Calculated properties

Mo Σ7 (321)[-111] symmetric tilt GB (bcc) containing Ca, areal solute density 1/0.93 nm⁻² by r2SCAN (remark: not checked against measurements) -> solute segregation energy at the as-cleaved fracture surface, no redistribution to more stable sites, relative to a substitutional site in bulk Mo (negative means attraction to the surface) -3.32 eV